| compound | space group | method | effective mass of electrons [m₀] |
|---|---|---|---|
| RbSr$_{2}$RuO$_{5}$ | Immm | DFT-r2SCAN | 3.60 |
| brucite-type Mn(OH)$_{2}$ | - | r²SCAN+U+rVV10 | 0.42 |
| Mg$_{3}$Si$_{2}$As$_{4}$ | C2/c | DFT-r2SCAN | 0.25 |
| Cs3MoF6 | I4/mmm | r²SCAN+U | 0.50 |